When Hf2MoAl3 (space group R-3m) is calculated with PET-OMat-S (machine-learned potential), the enthalpy of formation is -0.4 eV per atom.
When InPSSe3 (space group P1) is calculated with r2SCAN-L, the enthalpy of formation is -0.4 eV per atom.
When TiIrCu4 (space group F-43m) is calculated with DFT-HSE06, the enthalpy of formation is -0.1 eV per atom.
When Zr3S2Se2Te2 (space group P3m1) is calculated with r2SCAN+rVV10, the enthalpy of formation is -1.5 eV per atom.
When Ti2W3S4Se6 (space group P3m1) is calculated with r2SCAN+rVV10, the enthalpy of formation is -0.8 eV per atom.
When Pb2Zn2SeSTe2 (space group Pm) is calculated with N12, the enthalpy of formation is -0.4 eV per atom.
When CsRb2AgF4 (space group Imm2) is calculated with vdW-DF3-opt2, the enthalpy of formation is -2.4 eV per atom.
We ran r2SCAN+rVV10 on Mg4LaAg (space group P4/mmm) and found that its enthalpy of formation is -0.1 eV per atom.